First-principles data

| Formula | System | Theory | Remark | Result |
|---|---|---|---|---|
| a regular O atom (as a self-trapping site) near the interface of amorphous Al2O3 on amorphous InGa3Zn2O8 | 3.8 Å into the amorphous Al2O3 from interface 2, at a site bonded to 2 Al | HISS | one site in one model; shallow levels aren't counted | equilibrium charge state for EF = E_VBM of a-InGa₃Zn₂O₈ 1 e; stable charge state at the CBM of amorphous InGa₃Zn₂O₈ 0.00 e |
| an O vacancy with added N near the interface of amorphous HfO2 on amorphous InGa3Zn2O8 | 0.1 Å into the amorphous HfO2 from interface 2 | HISS | one site in one model; shallow levels aren't counted; the passivant doesn't stay bonded at the defect; the defect moves or rebonds away from this site; includes a wider rearrangement of the stack; a more oxidized form may be more stable; its depth differs with its charge | equilibrium charge state for EF = E_VBM of a-InGa₃Zn₂O₈ 5 e |